NiPd2Ti5Si8 (Pm, no. 6), -1% biaxial strain in the (001) plane
functional: r2SCAN meta-GGA
volume: 14.2 Å³/atom